Calculated properties

Q: What does r2SCAN meta-GGA give for BiTl₅Te₄ (110) (C2/m) (8.8 Å thick film)?
A: The surface formation energy is 0.2 J m⁻².

Q: What does OFR2 give for Pt₄Ru₅ (110) (I4/mmm) (11.5 Å thick film) (remark: doubtful: it includes the strain energy of another functional's geometry)?
A: The surface formation energy is 2.4 J m⁻².

Q: What does rev-vdW-DF2 give for NbTaGe (001) (Pnma) (4.2 Å thick film) (remark: doubtful: it includes the strain energy of another functional's geometry)?
A: The surface formation energy is 2.3 J m⁻².

Q: What does DFT (PBEsol) give for CdGeTeO₆ (112̄0) (P312) (7.6 Å thick film)?
A: The surface formation energy is 1.4 J m⁻².

Task: estimate the r2SCAN meta-GGA result for the (001) surface of Ni2Cu (C2/c) (8.1 Å film).
Answer: surface formation energy 1.8 J m⁻²

Q: What does r2SCAN meta-GGA give for the (110) surface of V2CrMn (Fm-3m) (8.1 Å film)?
A: The surface formation energy is 3.4 J m⁻².

Q: What does PET-OMat-S (machine-learned potential) give for Hf₂BN (001) (Cmcm) (9.5 Å thick film)?
A: The surface formation energy is 2.4 J m⁻².

Task: estimate the HSE06 hybrid DFT result for SnNi₂La₂ (100) (P4/mbm) (3.7 Å thick film) (remark: doubtful: it includes the strain energy of another functional's geometry).
Answer: surface formation energy 1.1 J m⁻²